Simulation summary

compound & space group & system & theory & remark & work function [eV] & expt. \\
\hline
Th$_3$Ge$_2$ & P4/mbm, No. 127 & (101) surface plane, 5.5 Å film & PBEsol & - & 3.30 & - \\
BaHfO$_2$ & R3m, No. 160 & (11-20) surface plane, 7.3 Å film & LDA & - & 1.41 & - \\
palladium & - & (311) slab, about 10 Å thick, with Cu for the outermost Pd & LDA & - & 5.16 & - \\
Zr$_3$RuW$_2$Si$_3$ & - & (010) slab, about 12 Å thick ({10-10} on the underlying hexagonal axes), with Ti for the outermost Si & HSE06 & doubtful: this k-mesh is coarse for a metal & 3.63 & - \\
metallic lead & - & (0001) slab, about 15 Å thick, with Cd for the outermost Pb & PBEsol & - & 3.93 & - \\
δ′-LiAl$_3$ & - & (111) surface plane, 7.0 Å film & r2SCAN & - & 4.04 & - \\
TiNiGe2 & Pmn21 & (010) surface, 11.5 Å film & PBE & - & 3.75 & - \\
rutile vanadium dioxide & - & (100) surface plane, 11.3 Å film & r2SCAN & - & 5.97 & VO2 (P21/c): work function = 4.81 eV \\
B20 CoSi & P213 & (001) surface, 4.4 Å film & PW91 & - & 4.67 & CoSi (P213): work function = 4.87 eV (polycrystal) \\
HfSeTe & Cm, No. 8 & ultrathin sheet, 2 layers & PBE+D3(BJ) & - & 4.81 & - \\
NbWTe4 & - & Sb substitutional on Te (Sb_Te) (next to 1 Nb and 2 W) in a sheet, +3% in-plane biaxial strain, 1 in 24 substituted & r2SCAN & - & 4.93 & - \\
TiHfCN & P4/mmm, No. 123 & (110) surface plane, 6.7 Å film & PBEsol & - & 3.02 & - \\
Mg$_2$AuCd & Fm-3m, No. 225 & (110) surface plane, 7.1 Å film & RPBE & - & 3.89 & - \\
Ti2VC3 & Immm & (001) surface, 13.5 Å film & LDA & - & 3.50 & - \\
TiIrO$_4$ & I-4m2, No. 119 & (100) surface plane, 7.7 Å film & PBEsol & - & 5.88 & - \\
Pd2SnGe & Pmn21 & (100) surface, 7.1 Å film & LDA & - & 4.71 & - \\